DFT results

When the reaction O-H* + Si2Cl6 → O-Si(SiCl3)Cl2* + HCl (first ligand exchange; SiCl3 = trichlorosilyl) on hydroxylated α-Al2O3(0001), with 5.1 terminal OH and 5.1 bridging OH per nm² (1.37 nm² cell) is calculated with r2SCAN+rVV10, the highest occupied level of the slab (before the step, relative to vacuum) is -7.48 eV, the lowest unoccupied level of the slab (before the step, relative to vacuum) is -1.76 eV, the change in the cell's outward dipole (at the transition state, from the surface before the step) is -0.47 e Å and the Hirshfeld charge of the reacting O atom (at the transition state) is -0.22 e.
When the reaction AlCl3 → AlCl2* + Cl* (dissociative adsorption) on bare wurtzite ZnO(10-10) (computational cell spanning 1.34 nm^2) is calculated with r2SCAN+rVV10, the highest occupied level of the slab (before the step, relative to vacuum) is -5.91 eV, the lowest unoccupied level of the slab (before the step, relative to vacuum) is -4.68 eV and the change in the cell's outward dipole (at the transition state, from the surface before the step) is -0.31 e Å.
When the etch step (*N)SiF3 + CH3F(g) → *N(CH3) + SiF4(g) (CH3F breaking the last Si-N back bond; once the site has reacted with 2 HF) on amorphous Si3N4 with 4.3 F and 4.3 NH per nm² (at the Si that starts bonded to F at 1.57, F at 1.58, F at 1.58 and N at 1.67 Å, whose 1.67 Å bond breaks, 1.16 nm² cell) is calculated with r2SCAN+rVV10 (remark: its edge-sharing tetrahedra may be unusually reactive; one patch of a glass that a learned potential made; one site of one small amorphous model; the surface is metastable, as it has a lower form), the highest occupied level of the slab (after the step, with any gaseous product gone, relative to vacuum) is -5.73 eV, the lowest unoccupied level of the slab (after the step, with any gaseous product gone, relative to vacuum) is -1.53 eV and the change in the cell's outward dipole (after the step, with any gaseous product gone, from the surface before the step) is 0.30 e Å.
We ran r2SCAN+rVV10 on the reaction O-In(NMe2)2* + H2O → O-In(NMe2)(OH)* + HNMe2 (co-reactant's ligand exchange; following O-H* + In(NMe2)3 → O-In(NMe2)2* + HNMe2; the grafted In is bonded to one O and one OH of the surface) on (101) surface of α-cristobalite SiO₂ with 4.9 Q³ silanols per nm² (computational cell spanning 1.63 nm^2) (remark: the starting surface has a lower form) and found that its highest occupied level of the slab (before the step, relative to vacuum) is -5.60 eV, its lowest unoccupied level of the slab (before the step, relative to vacuum) is -1.86 eV and its change in the cell's outward dipole (at the transition state, from the surface before the step) is -0.14 e Å.
When the etch step (*Ge)2GeCl2 → the surface without it + GeCl2(g) (GeCl2 leaving; once the site has reacted with 1 HCl) on Si0.5Ge0.5(100)-(2×1), with one Cl on each dimer atom (at the Ge that starts bonded to Cl at 2.17, Cl at 2.18, Ge at 2.45 and Ge at 2.46 Å, whose 2.45 Å bond breaks, whose 2.46 Å bond breaks, 1.22 nm² cell) is calculated with r2SCAN+rVV10 (remark: includes the strain of a crowded layer; its k-points omit Γ, so the gap may be too wide; one random arrangement of the alloy), the highest occupied level of the slab (before the step, relative to vacuum) is -6.32 eV, the lowest unoccupied level of the slab (before the step, relative to vacuum) is -4.81 eV, the highest occupied level of the slab (after the step, with any gaseous product gone, relative to vacuum) is -6.30 eV and the lowest unoccupied level of the slab (after the step, with any gaseous product gone, relative to vacuum) is -5.68 eV.
We ran r2SCAN+rVV10 on the reaction O-AlMe2* + H2O → O-AlMe(OH)* + CH4 (co-reactant's ligand exchange; following O-H* + AlMe3 → O-AlMe2* + CH4; the grafted Al is bonded to one O and one OH of the surface) on hydroxylated monoclinic HfO₂(1̄11) surface bearing 2.3 terminal OH and 2.3 bridging OH per nm² (computational cell spanning 1.31 nm^2) and found that its highest occupied level of the slab (before the step, relative to vacuum) is -6.57 eV, its lowest unoccupied level of the slab (before the step, relative to vacuum) is -2.20 eV and its change in the cell's outward dipole (at the transition state, from the surface before the step) is 0.26 e Å.
When the reaction O-H* + ZrCp(NMe2)3 → O-Zr(C5H5)(NMe2)2* + HNMe2 (first ligand exchange) on Si(100)-(2×1), with one OH and one H on each dimer, and every OH on the same side of the row (1.18 nm² cell) is calculated with r2SCAN+rVV10 (remark: its k-points omit Γ, so the gap may be too wide), the highest occupied level of the slab (before the step, relative to vacuum) is -4.94 eV, the lowest unoccupied level of the slab (before the step, relative to vacuum) is -3.39 eV, the highest occupied level of the slab (after the step, with any gaseous product gone, relative to vacuum) is -4.46 eV and the lowest unoccupied level of the slab (after the step, with any gaseous product gone, relative to vacuum) is -2.93 eV.
When the etch step (*C)3Si• + CH3F(g) → (*C)3SiF + CH3(g) (the dangling bond taking F from CH3F) on SiC (4H polytype, (0001) surface, each top Si singly H-terminated) (lateral cell size: 0.98 nm²) is calculated with r2SCAN+rVV10 (remark: on the hexagonally stacked one of this polytype's two terraces), the highest occupied level of the slab (after the step, with any gaseous product gone, relative to vacuum) is -6.31 eV, the lowest unoccupied level of the slab (after the step, with any gaseous product gone, relative to vacuum) is -3.49 eV and the change in the cell's outward dipole (after the step, with any gaseous product gone, from the surface before the step) is -0.10 e Å.
We ran r2SCAN+rVV10 on the etch step (*Ge)(*GeH)2GeH + Br(g) → (*Ge)(*GeH)2Ge• + HBr(g) (Br• taking H) on H-terminated Ge(110) (one H per surface Ge atom) (lateral cell size: 1.36 nm²) (remark: its k-points omit Γ, so the gap may be too wide) and found that its highest occupied level of the slab (before the step, relative to vacuum) is -4.97 eV and its lowest unoccupied level of the slab (before the step, relative to vacuum) is -2.84 eV.
We ran r2SCAN+rVV10 on the reaction O-H* + Sn(tBu)(NMe2)3 → O-Sn(tBu)(NMe2)2* + HNMe2 (first ligand exchange) on non-crystalline InGaZnO₄ bearing 6.9 surface OH groups per nm² (computational cell spanning 1.16 nm^2) (remark: one patch of a glass that a learned potential made) and found that its highest occupied level of the slab (after the step, with any gaseous product gone, relative to vacuum) is -4.95 eV, its lowest unoccupied level of the slab (after the step, with any gaseous product gone, relative to vacuum) is -3.10 eV and its change in the cell's outward dipole (after the step, with any gaseous product gone, from the surface before the step) is 0.56 e Å.